At the HSE06 hybrid DFT level, the Fe(Ga)–Ca(Ga) pair in gallium(III) nitride (GaN) (charge -1, spin 5/2, about Cs symmetry, nucleus: Ga with 4 N at 1.94 to 1.95 Å, 3.15 Å from the atom with the most spin, mean of 2 alike) (remark: the isotropic part lacks core polarization) shows an isotropic ⁶⁹Ga hyperfine coupling a of 6.30 MHz and an axial ⁶⁹Ga hyperfine coupling b (A∥ = a + 2b) of 0.86 MHz. At the HSE06 hybrid DFT level, Tc at the Ga position in monoclinic Ga2O3 (charge +1, spin 3/2, on the Ga site with 6 O at a mean 2.00 Å, about Cs symmetry, nucleus: Ga with 4 O at 1.82 to 1.89 Å, 3.36 Å from the atom with the most spin) (remark: the isotropic part lacks core polarization) shows an isotropic ⁶⁹Ga hyperfine coupling a of 12.4 MHz and an axial ⁶⁹Ga hyperfine coupling b (A∥ = a + 2b) of 1.06 MHz.